r²SCAN gives Ti₃Mo (Immm) a volume of 16.6 Å³ per atom.